DFT results

When triclinic La5C2I9 (space group #2) is calculated with r2SCAN+rVV10, the mean atomic volume is 35.6 A^3/atom.